Calculated properties

formula  symmetry  case  functional  remark  result
the reaction H2* + Cl* → HCl* + H* on Rh(111) precovered with 6.0 I per nm²  -  1.01 nm² cell  RPBE//rev-vdW-DF2  DFT didn't follow the whole path; it binds differently on the clean surface; the clean surface's value is doubtful  TS energy shift, covered minus clean surface, gas-referenced 0.80 eV
amorphous In-Ga-Zn oxide (In:Ga:Zn = 1:1:2)  -  O atom (bonded to 1 In, 1 Ga and 1 Zn at 1.88 to 2.13 Å), defect-free, quenched sample 1  r²SCAN  such values missed their lab check; a learned potential made the glass; the sign means little, as η is near 1  ¹⁷O quadrupole coupling constant (C_Q) -2.54 MHz; EFG asymmetry parameter η 0.99
4H-SiC  No. 186  B substituting for C paired with B substituting for C (B_C–B_C), 4H polytype, charge +1, spin 1/2, on the quasi-cubic site of C and the quasi-cubic site of C, about C1 symmetry, nucleus: C with 4 Si at 1.84 to 1.91 Å, 3.12 Å from the atom with the most spin  PBEsol on HSE06 geometries  probably depends on the cell's size  isotropic ¹³C hyperfine coupling constant 2.96 MHz; dipolar part of the ¹³C hyperfine interaction, (A∥ − A_iso)/2 4.69 MHz; Voronoi spin population of the atom 0.041 electrons
H-terminated Si(100)-(2×1), one H per surface dimer atom  -  reaction [C4H9O3P]H* + HfCl4 → [C4H9O3P]HfCl3* + HCl at a full inhibitor layer of butylphosphonic acid (bound by BuPO3H2 + H* → PC4H10O3* + H2; 5.1 per nm²), less one molecule per cell,, 1.18 nm² cell, gas at 10 Pa  transition-state theory on ωB97M-V//r2SCAN+rVV10  not checked against measurements; from a constrained structure, not a true saddle; the products lie above the transition state; with estimated vibrations  Arrhenius activation energy at 250 °C, relative to the adsorbed state 1.20 eV; log10 of the forward rate constant from the adsorbed state (s⁻¹) at 250 °C 1.6; log10 of the probability of reaction per gas-surface collision at 250 °C -3.0
NH3 adsorbed on β-Si3N4(0001) with 6.0 OH and 6.0 NH per nm²  -  coverage 0.67 per nm², intact  ωB97M-V//r2SCAN+rVV10  not checked against measurements; the surface is metastable, as it has a lower form  electronic adsorption energy ΔE_ads, exothermic negative -0.59 eV
Mo (110), bare  -  MoO2Cl2 adsorbed on a full inhibitor layer of diethyl sulfide (bound by Et2S → C2H5S* + C2H5*; 2.6 per nm²), less one molecule per cell,, 1.54 nm² cell  transition-state theory on r2SCAN+rVV10  not checked against measurements; the reference layer relaxed to a lower form; with estimated vibrations  k_B T² d ln k_des/dT for molecular desorption at 400 °C 4.34 eV; log10 of the desorption prefactor of the molecularly adsorbed species in s⁻¹ at 400 °C 18.2; log10(k_des/s⁻¹) for molecular desorption at 250 °C -23.6; log10(k_des/s⁻¹) for molecular desorption at 400 °C -14.3; log10(k_des/s⁻¹) for molecular desorption at 550 °C -8.4
bare TiN(100)  -  HfCl4 adsorbed on a full inhibitor layer of butanethiol (bound by BuSH → C4H9S* + ½ H2; 5.6 per nm²), 1.78 nm² cell  r2SCAN+rVV10  the reference layer relaxed to a lower form  shortest distance from the molecule's Hf to an inhibitor's H 3.00 angstrom; z(Hf, precursor) − z(top heavy atom, undisturbed layer) 3.4 angstrom; q_Bader of the adsorbed molecule 0.00 e
additional F atom in a-Ru50Ta50  -  in one cell, at the highest saddle of the easiest endless path, with nearby atoms Ta 2.08, Ta 2.08, Ta 2.17, Ta 2.57, Ta 2.63 Å away, without zero-point energy  RPBE on rescaled r2SCAN geometries  not checked against measurements; for H in metallic glasses such barriers are mostly above the measured ones; a learned potential made the glass  permeation activation energy E_P per atom with respect to F2 gas 0.15 eV; activation energy for diffusion 1.47 eV